DFT results

| formula | case | functional | remark | ΔE_onset (O K-edge XAS, relative to the same atom without the defect) [eV] | O K-edge absorption centroid shift relative to the same atom without the defect [eV] |
|---|---|---|---|---|---|
| a-InGaZnO4 cooled at a rate of 270 × 10¹² K/s | O atom (neighbours Ga at 1.88 Å (which has 4 O), In at 2.18 Å (6 O), In at 2.26 Å (5 O), In at 2.29 Å (5 O); 2.72 Å from the defect) at an O vacancy (charge 0; the missing O was bonded to 2 In and 2 Zn; nearest metals Zn at 1.5 Å, Zn at 1.9 Å, In at 1.9 Å, In at 2.4 Å and Ga at 3.5 Å) | LAK with a full core hole on r²SCAN geometries | such values missed their lab check; a learned potential made the glass | -0.44 | -0.07 |